DFT results

We ran PBE on the (110) face of Pd₂PtFe₃ in P4/mmm (5.8 Å thin film) and found that its electronic density of states near the Fermi level (within about 0.2 eV) is 0.953 states/eV per atom, its spin polarization near E_F is -71.30 % and its largest atomic spin magnetic moment is 3.190 μ_B. We ran PBEsol on the (100) face of BiIn in P4/nmm (9.8 Å thin film) (remark: doubtful) and found that its electronic density of states near the Fermi level (within about 0.2 eV) is 0.412 states/eV per atom. When the (111) face of SrCa₃ in Pm3̄m (9.7 Å thin film) is calculated with r2SCAN (remark: doubtful), the electronic density of states near the Fermi level (within about 0.2 eV) is 1.522 states/eV per atom. When the (010) face of Nb₂AsP in Imm2 (6.9 Å thin film) is calculated with PW91, the electronic density of states near the Fermi level (within about 0.2 eV) is 0.648 states/eV per atom. We ran PBEsol on the (001) face of PtZr in Cmcm (10.7 Å thin film) and found that its electronic density of states near the Fermi level (within about 0.2 eV) is 0.778 states/eV per atom. When FeMnNi₂ in P4/mmm is calculated with WC, the electronic density of states near the Fermi level (within about 0.2 eV) is 0.810 states/eV per atom, the average electron speed at the Fermi level is 3.289 10⁵ m/s, the spin polarization near E_F is -34.64 % and the largest atomic spin magnetic moment is 3.249 μ_B. When Co₄Ru in C2/m is calculated with r2SCAN, the electronic density of states near the Fermi level (within about 0.2 eV) is 0.804 states/eV per atom, the spin polarization near E_F is -34.34 % and the largest atomic spin magnetic moment is 1.937 μ_B. We ran PBEsol on a (112̄0) thin film of Al₂CaSi₂ (thickness ~8 Å, Li replacing the outermost Ca atoms) and found that its electronic density of states near the Fermi level (within about 0.2 eV) is 0.421 states/eV per atom. We ran PBEsol on the (010) surface of Fe3Ni2 in Fmmm (5.6 Å film) and found that its electronic density of states near the Fermi level (within about 0.2 eV) is 1.176 states/eV per atom, its spin polarization near E_F is -63.72 % and its largest atomic spin magnetic moment is 2.822 μ_B. When the (001) face of Al₅Ag in P2/m (13.9 Å thin film) is calculated with PBE+D3(BJ), the electronic density of states near the Fermi level (within about 0.2 eV) is 0.418 states/eV per atom. When the (110) face of HgSr in Pm3̄m (5.7 Å thin film) is calculated with PBE, the electronic density of states near the Fermi level (within about 0.2 eV) is 0.773 states/eV per atom. We ran optB86b-vdW on the (0001) face of D019 AlZr₃ (7.5 Å thin film) and found that its electronic density of states near the Fermi level (within about 0.2 eV) is 1.806 states/eV per atom.